Crystal & Space group & Functional & Result \\
\hline
SrZn2O3 & Immm & r2SCAN & r2SCAN high-frequency relative permittivity 4.14 \\
InGa7Bi8 & F-43m & r²SCAN+rVV10 & magnetic moment per atom 0.0 μB per atom \\